Computed values

Ga substituting for Pt in CoPt3 (Pm-3m) (4.17% Ga) was studied in PBEsol+DMFT, where its largest lasting moment of a d shell in the paramagnet equals 1.643 μB and its largest instantaneous moment of a d shell equals 1.924 μB.